Simulation summary

Task: estimate the derived from displacements and Berry phases for the dielectric response (r2SCAN+U) result for tetragonal Y₂Cr₂O₇ (space group No. 88).
Answer: average frequency of the IR-active modes 85 cm-1

Q: What does Boltzmann equation in r2SCAN+rVV10 give for tetragonal LiCd₂InTe₄ (space group No. 121)?
A: The ratio of coherence conductivity κc to total lattice thermal conductivity κL at 300 K (BTE with the r2SCAN functional) is 1.81 %, the ratio of largest to smallest principal lattice thermal conductivity at 300 K from the phonon Boltzmann equation at the r²SCAN level is 1.06, the 300 K lattice thermal conductivity (LTC) in the lowest-κ direction from r2SCAN Boltzmann transport calculations is 3.45 W/m·K, the mean relative spectral width of the phonon modes at 300 K from Boltzmann transport theory at the r²SCAN level is 1.90 % and the isotropic average of the lattice thermal conductivity tensor at 300 K (Boltzmann transport, r2SCAN meta-GGA) is 3.52 W/m·K.

Task: estimate the HSE06 result for trigonal ErAgTe₂ (space group No. 156) (temperature: 300).
Answer: phonon thermal conductivity in the direction of highest conductivity at 300 K from HSE06 Boltzmann transport calculations 1.10 W/m·K, orientation-averaged phonon thermal conductivity at 300 K excluding phonon-isotope scattering (BTE with the HSE06 hybrid functional) 0.98 W/m·K, Γ_4ph/Γ_total of heat-carrying modes (300 K, BTE, HSE06) 25.0 %, phonon mean free path at 50% cumulative lattice thermal conductivity at 300 K (BTE, HSE06) 39.6 nm, lattice thermal conductivity κa at 300 K (Boltzmann transport, HSE06 hybrid functional) 1.10 W/m·K and lattice thermal conductivity κb at 300 K from HSE06 BTE calculations 1.10 W/m·K

Q: What does r2SCAN give for a (100)-oriented double perovskite strontium aluminum tantalate surface?
A: The surface energy γ is 1.43 J/m².

Task: estimate the Boltzmann equation in r2SCAN result for CoAl2O4 (space group Fd-3m).
Answer: ratio of coherence conductivity κc to total lattice thermal conductivity κL at 300 K (BTE with the r2SCAN functional) 3.21 % and mean fractional phonon linewidth ⟨Γ/ω⟩ at T = 300 K from r²SCAN 0.8 %

Task: estimate the r2SCAN result for orthorhombic La₂CdN (space group No. 63).
Answer: formation energy -0.94 eV atom⁻¹

Q: What does HSE06, with r2SCAN's spin-orbit correction give for monoclinic In₆S₇ (hexaindium heptasulfide) (space group No. 11)?
A: The calculated energy gap of the photodiode's absorbing layer is 0.81 eV.

Task: estimate the r2SCAN with the gap of HSE06, with independent particles result for G-La2Si2O7 (space group P21/c).
Answer: Im(ñ) of the film at 193 nm 0.00 and refractive index n of the film at 193 nm 2.04